Ba-substituted polar orthorhombic HfO2 with Ba on 3.12% of cation sites and 1.56% of the O sites vacant to compensate it, (111) layer under equibiaxial strain of -2%, one Hf31BaO63 special quasi-random cell, domain-wall-free switching with interchange of spacer and polar sublayers by DFT (PBEsol) (remark: not checked against measurements) => energy barrier to polarisation reversal, ΔE_b 63.2 meV per formula unit, energy of the switched state referenced to the as-built state, dopants staying on the same sites 40.9 meV per formula unit, spontaneous polarisation along c, taken as half the switched charge 52.3 μC cm⁻²
Pca2₁ HfO2 with Lu on 12.5% and Ta on 12.5% of the cation sites, zero external stress, single Hf24Lu4Ta4O64 SQS cell, lowest-lying free (unconstrained) switching path found, 32-f.u. cell by r2SCAN+rVV10 (remark: not checked against measurements) => energy barrier to polarisation reversal, ΔE_b 51.2 meV per formula unit
Pca2₁ Hf0.5Zr0.5O2 with Y on 3.12% and Ta on 3.12% of the cation sites, zero external stress, single Hf15Zr15YTaO64 SQS cell, lowest-lying free (unconstrained) switching path found, 32-f.u. cell by HSE06 on r2SCAN+rVV10 geometries (remark: not checked against measurements) => energy barrier to polarisation reversal, ΔE_b 50.7 meV per formula unit
polar orthorhombic (Pca21) ZrO2 with Co on 6.25% of the cation sites and compensating vacancies on 3.12% of the O sites, stress-free, one quasi-random Zr30Co2O62 cell, uniform polarization reversal through the tetragonal structure by HSE06 on r2SCAN+rVV10 geometries (remark: not checked against measurements; probably an upper bound) => energy barrier to polarisation reversal, ΔE_b 24.2 meV per formula unit
wurtzite-structure AlN containing 12.5 at.% calcium and 12.5 at.% germanium relative to total cations, zero external stress, single Al36Ca6Ge6N48 SQS cell, lowest-lying free (unconstrained) switching path found, 48-f.u. cell by r2SCAN+rVV10 (remark: not checked against measurements) => energy barrier to polarisation reversal, ΔE_b 66.5 meV per formula unit
La-substituted polar orthorhombic ZrO2 with La on 6.25% of cation sites and 1.56% of the O sites vacant to compensate it, σ = 0, Zr30La2O63 SQS (one configuration), homogeneous P reversal through Pbcm, O anions traversing the metal planes by DFT (r2SCAN) (remark: not checked against measurements) => energy barrier to polarisation reversal, ΔE_b 134.5 meV per formula unit, energy of the switched state referenced to the as-built state, dopants staying on the same sites 5.5 meV per formula unit, spontaneous polarisation along c, taken as half the switched charge 66.8 μC cm⁻²
scandium-doped wurtzite GaN (8.33% of cation sites), (0001)-oriented film at -3% epitaxial strain, biaxial, one Ga44Sc4N48 special quasirandom structure, uniform switching through the hexagonal layered (h-BN-type) phase by r2SCAN+rVV10 (remark: not checked against measurements) => energy barrier to polarisation reversal, ΔE_b 658.1 meV per formula unit, energy of the switched state referenced to the as-built state, dopants staying on the same sites -0.1 meV per formula unit
Mg-substituted polar orthorhombic ZrO2 with Mg on 3.12% of cation sites and 1.56% of the O sites vacant to compensate it, (111)-oriented film at -2% epitaxial strain, biaxial, one Zr31MgO63 special quasirandom structure, uniform switching through the Pbcm phase, oxygen ions passing through the cation planes by DFT-LDA (remark: not checked against measurements) => energy barrier to polarisation reversal, ΔE_b 113.6 meV per formula unit, energy of the switched state referenced to the as-built state, dopants staying on the same sites -0.2 meV per formula unit, spontaneous polarisation along c, taken as half the switched charge 64.7 μC cm⁻²